{"formula": "cubic argentic oxide (AgO)", "sg": "Pm3̄n", "case": "(210) surface", "xc": "r2SCAN", "remark": "perhaps lowered by a distortion", "surface energy [J/m²]": 0.78}